Calculated properties

Crystal	Symmetry	Method	ΔE_mix vs. Cm Ga₂AlAsSb₂ and Cm In₂AlAsSb₂ [meV/atom]
In₃GaAl₂As₂Sb₄	Cm	GGA-PBE	0.175